First-principles data

[r2SCAN+U] Cu3RuF8 in P21: electrons per atom (filled shells, Cu 3d) = 9.4, band centre from the Fermi level (filled shells, Cu 3d) = -3.55 eV, electrons per atom (filled shells, Ru 4d) = 6.0, band centre from the Fermi level (filled shells, Ru 4d) = -2.99 eV, electrons per atom (filled shells, F 2p) = 5.6, band centre from the Fermi level (filled shells, F 2p) = -6.08 eV